Calculated properties

compound  system  theory  remark  harmonic frequency [cm-1]
α-cristobalite SiO₂(101) with a single-silanol density of 4.9 nm⁻²  band of the bend of OH bonded to Si (mixed with the Si-O stretch of OH bonded to Si; motion of the slab's own bonds; one mode per cell) at the reacting site before the step O-H* + Hf(NEt2)4 → O-Hf(NEt2)3* + HNEt2, 1.6 nm² surface cell  rev-vdW-DF2  such values missed their lab check in r2SCAN+rVV10  976